According to rev-vdW-DF2, the band of the O-H stretch of hydrogen-bonded OH bonded to Si (the higher in wavenumber of 2 such; one mode per cell) at the reacting site before the step O-H* + O-Hf(OH)3* → (O)2Hf(OH)2* + H2O (earlier: HfCl4 binds at O-H and loses Cl as HCl, then H2O replaces the grafted group's Cl with OH, releasing HCl (three times)) on amorphous SiO2 with 4.1 OH per nm² (1.5 nm² cell) (remark: not checked against measurements; one small patch, and a learned potential made the glass) has an infrared intensity (per cell, field normal to the surface) of 34 km/mol.
At the rev-vdW-DF2 level, the band of the Si-H stretch of SiH bonded to Ge and two Si (one mode per cell) beside the reacting site before the step B2H6(g) → BH3* + BH3(g) (at two bonded surface atoms (bare Ge and bare Ge)) on otherwise H-covered Si(110) (1.3 nm² cell) (remark: not checked against measurements) shows an infrared intensity (per cell, field normal to the surface) of 10 km/mol.
According to rev-vdW-DF2, the band of the C-H stretch of CH3 bonded to three Mo (one mode per cell) at the reacting site after the step AlMe2(OiPr) → AlMe(OiPr)* + Me* on bare Mo(110) (1.1 nm² cell) (remark: not checked against measurements; the product may have lower forms) has an infrared intensity (per cell, field normal to the surface) of 0.3 km/mol.
According to rev-vdW-DF2, the band of the bend of CH bonded to two C and Ir (the 3rd highest in wavenumber of 6 such; one mode per cell) at the reacting site after the step Pt(MeCp)Me3 → Pt(MeCp)Me2* + Me* on clean (111) surface of iridium (cell area 1.0 nm²) (remark: not checked against measurements; other bonds also changed, which the equation doesn't show; the product may have lower forms) has an infrared intensity (per cell, field normal to the surface) of 0.1 km/mol.